First-principles data

Q: What does HSE06 give for La2Ag3CuAl4 [P-4m2]?
A: The K$_{0}$ is 79 GPa.

Task: estimate the MACE-MPA-0 (machine-learned potential) result for Ge1 O6 Si2 [C2, monoclinic].
Answer: K$_{0}$ 42 GPa

Q: What does r²SCAN+D3(BJ) give for Pt2 S3 Se5 Te2 [P1, triclinic]?
A: The K$_{0}$ is 31 GPa.

Task: estimate the PBEsol result for the indium titanium oxide In$_{2}$Ti$_{2}$O$_{7}$ [C2/m, monoclinic].
Answer: K$_{0}$ 135 GPa

Q: What does rVV10 give for the zirconium titanium selenide Zr$_{2}$TiSe$_{6}$ [P$\bar{3}$1m, trigonal]?
A: The K$_{0}$ is 36 GPa.

Q: What does PBEsol give for SnSeO5 [C2/c]?
A: The K$_{0}$ is 55 GPa.

Task: estimate the MACE-MPA-0 (machine-learned potential) result for intermetallic CoNi$_{3}$Ag$_{2}$Al$_{6}$ [I4mm, tetragonal].
Answer: K$_{0}$ 130 GPa

Task: estimate the EAM (force field) result for intermetallic Pt$_{2}$Ni$_{3}$Cu [P4/mmm, tetragonal].
Answer: K$_{0}$ 177 GPa

Task: estimate the PET-OMat-S (machine-learned potential) result for NiAgCu2Al6 [P3m1].
Answer: K$_{0}$ 105 GPa

Q: What does PET-MAD-S 1.6 (machine-learned potential) give for intermetallic BaIr$_{2}$In$_{5}$ [Immm, orthorhombic]?
A: The K$_{0}$ is 65 GPa.

Q: What does PBEsol give for intermetallic HfPt$_{2}$Cu [I4/mmm, tetragonal]?
A: The K$_{0}$ is 223 GPa.

Task: estimate the MACE-MPA-0 (machine-learned potential) result for intermetallic Nb$_{4}$Mo$_{3}$Cr [P4/mmm, tetragonal].
Answer: K$_{0}$ 246 GPa

Q: What does PET-OMat-S+D3(BJ) (machine-learned potential) give for Ag1 Ga1 In1 Na1 Te4 [I$\bar{4}$, tetragonal]?
A: The K$_{0}$ is 34 GPa.

Task: estimate the r²SCAN result for the nickel platinum germanide NiPt$_{3}$Ge$_{2}$ [Pmc2$_{1}$, orthorhombic].
Answer: K$_{0}$ 173 GPa

Q: What does PET-OMAD-S (machine-learned potential) give for the cesium rubidium strontium antimonide CsRbSr$_{2}$Sb$_{2}$ [P4mm, tetragonal]?
A: The K$_{0}$ is 16 GPa.

Q: What does PBEsol give for intermetallic Mg$_{2}$Y$_{2}$Cu [Ibam, orthorhombic]?
A: The K$_{0}$ is 49 GPa.